[DFT-PBEsol] TlMgBiBr6 [P312]: electron effective mass = 0.91 m_0
[DFT (r2SCAN)] BaPdSnSi2 [I4mm], +3% shear strain between [001] and [110]: frequency of the lowest Γ-point optical mode (negative values denote imaginary frequencies) = 86.64 cm-1
[OFR2] Ti2N2O [I4/mmm] (remark: doubtful): directionally averaged hole effective mass (harmonic mean) = 0.528 m_0
[hybrid DFT (HSE06)] CuAl2-type In2Cu [I4/mcm], +3% shear strain between [001] and [100]: DOS near E_F (about ±0.2 eV) = 0.273 states/eV per atom, E(ε) − E(0) = 2.010 meV atom⁻¹, tangential stress = 0.744 GPa
[DFT-PBEsol] PtGaSi [F-43m]: θ_D from the mean sound velocity = 206.4 K
[MS1] Sr2LaTaO6 [R-3]: cell volume per atom = 15 Å3/atom
[PBEsol+D3] Ca4As2HI [R-3m]: enthalpy of formation = -1.3 eV/atom
[DFT (LDA)] Ba2SeF2 [I4/mmm]: electron effective mass = 1.01 m_0
[v2-sregTM] CaIrPd [Imma]: DOS near E_F (about ±0.2 eV) = 0.558 states/eV per atom
[DFT-PBEsol] V2WTi [Fm-3m], at 3 GPa (remark: without LO-TO splitting): top zone-centre optical mode = 264 cm-1
[PET-OMAD-S (machine-learned potential)] ReIr5 [Cmmm]: enthalpy of formation = -0.1 eV/atom
[DFT-PBEsol] La3Zn2 [I4/mmm]: DOS near E_F (about ±0.4 eV) = 1.023 states/eV per atom